DFT results

## Nb
HISS+SOC results
DOS within ~0.2 eV of E_F: 1.202 states/eV per atom
average Fermi velocity: 6.782 10⁵ m/s

## monoclinic Sn2Cd3Se2Te3 (space group C2/m)
DFT-r2SCAN results
minimum first-shell distance around Cd: 2.838 Å
longest Cd–X distance (X = first-shell neighbor): 3.100 Å